Calculated properties

| crystal | symmetry | system | method | result |
|---|---|---|---|---|
| YSbO4 | C2/c | - | G0W0@r2SCAN, before the exciton | calculated fundamental gap from G0W0 without electron–hole interaction 4.69 eV |
| Ba2Ge(001) slab | Pnma | - | DFT-r2SCAN | surface formation energy 0.44 J/m2 |
| YFe2B2 | I4/mmm | - | DFT-r2SCAN | mass per unit volume 6.19 g/cm³; signed distance to the hull of all other phases (positive above) 48 meV per atom; cohesive energy (E_coh) 5.51 eV/atom; DOS at EF 0.33 per eV per atom |
| PbTiWO6 | P2_1/c | - | Meep, on r2SCAN with the gap of HSE06 | flat-lens zone efficiency η under 532 nm illumination 65 % |
| perfluoromethane (CF4) | I-43m | - | BSE on r2SCAN | C K-edge linear dichroism 0.00 Mb; redshift of the first carbon K-edge peak from the conduction band onset by the Bethe-Salpeter equation 6.1 eV |
| KLaMn2O6 | Fm-3m | - | HSE06, on the structure from r2SCAN+U, of the electrons alone, at long wavelengths | optical anisotropy Δn 0.000; optical index n 2.742 |
| wurtzite beryllium monosulfide | - | temperature: 300, grain: 20 | Boltzmann equation in r2SCAN+rVV10 | average lattice thermal conductivity at room temperature from the Boltzmann transport equation with r2SCAN 127.88 W/m·K; smallest principal value of the lattice thermal conductivity tensor at room temperature from the Boltzmann transport equation with r²SCAN 123.50 W/m·K; κL,max/κL,min at room temperature (r2SCAN, BTE) 1.05; average phonon broadening relative to mode frequency at room temperature from the BTE with the r2SCAN functional 0.30 %; ratio of coherence conductivity κc to total lattice thermal conductivity κL at room temperature (BTE with the r2SCAN functional) 0.00 %; average lattice thermal conductivity at room temperature for a grain size of 20 nm (r2SCAN+rVV10) 19.0 W/m·K |
| Co3Ge | Fm-3m | - | DFT-r2SCAN | incompressibility 199 GPa |
| B3ON2F | Cm | - | DFT-HSE06 | calculated energy gap 6.31 eV |
| Na2GaAlSn4 | P2_1 | temperature: 900, bands: hse06, carriers: electrons, doping: 19 | AMSET without the carriers' screening of phonons (r2SCAN's bands fitted to HSE06's, with spin-orbit coupling) | fraction of electron scattering due to polar phonons in the pure crystal at 900 K 90 %; polar optical phonon scattering rate of electrons in the pure crystal at 900 K 27.5 per ps; AMSET-predicted Seebeck coefficient α at 900 K for 10¹⁹ cm⁻³ electron doping -265 uV/K |
| RaNd2BeO5 | I4/mcm | temperature: 300 | DFT-r2SCAN | c-axis phonon thermal conductivity κph at room temperature (Boltzmann transport equation, r²SCAN meta-GGA) 5.51 W/m·K |
| ScNb3O6 | P6322 | gap: HSE06, wavelength: 1550, thickness: 500 | DFT-r2SCAN | calculated EP at the smallest direct gap 2.72 eV |